Calculated properties

Within DD-RSH-CAM, as a correction to r2SCAN, the (001) surface of WO3 [P4/nmm] (remark: the crystal distorts in a learned potential) is found to have an ionisation energy by DD-RSH-CAM of 9.27 eV and an electron affinity by DD-RSH-CAM of 6.77 eV. In experiments on WO3 (P21/c), the electron affinity is 6.4 eV.